[SOGGA11] CrAgNi2 (F222): calculated band gap = 0.00 eV
[PBEsol+DMFT] TmMn2Ge2 (I4/mmm), +3% biaxial strain in the (110) plane (remark: 4f levels left out): calculated band gap = 0.00 eV
[PBEsol+DMFT] VGaF3 (Pm-3m), -1% biaxial strain in the (001) plane: largest lasting moment of a d shell in the paramagnet = 2.948 μB, largest instantaneous moment of a d shell = 2.989 μB
[GGA-PBEsol] Nb4Ag3Au5 (I4mm): density of states within about 0.4 eV of the Fermi level = 0.480 states/eV per atom
[SG4] Ca2ScPt7P3 (I-4m2): volume = 16.7 Å³ per atom
[GGA-PBEsol] Zr4RuAlC2 (P-6m2): energy of formation = -0.60 eV per atom
[HSE] cubic ZrO2 (Fm-3m): calculated band gap = 5.03 eV [measured: band gap = 5.8 eV (cubic fluorite, indirect)]
[GGA-PBEsol] La2Sc3GaN6 (Pm) (remark: doubtful: the gap is so narrow that the bands may be inverted): mean electron mass = 0.24 electron masses
[HSE06+D3(BJ)] SiSSe (Pmm2): volume = 21.8 Å³ per atom
[HSE] NaHg2GaS4 (C2): calculated band gap = 1.93 eV
[GGA-PBEsol] K2PdH3Cl (Amm2) (remark: without LO-TO splitting): top optical phonon = 1986 cm⁻¹
[r²SCAN] Cu2HgSnS4 (I-42m): energy of formation = -0.39 eV per atom
[rev-vdW-DF2] As4S2TeSeCl4 (Cm) (remark: doubtful: it relaxed to a cell whose proportions differ from the given one's by over 8%): hole mass (harmonic mean over directions) = 1.135 m_e
[HSE12s] Ni3Cu (I4/mmm): calculated band gap = 0.00 eV
[GGA-PBEsol] Cs4CdZnGe2 (C2/m), +3% biaxial strain in the (001) plane (remark: doubtful: the gap is so narrow that the bands may be inverted): hole mass (harmonic mean over directions) = 0.503 m_e
[PET-MAD-S 1.6 (machine-learned potential)] LiAlSe2 (Aem2): transverse speed of sound in a polycrystal = 2.376 km/s, elastic Debye temperature = 275.7 K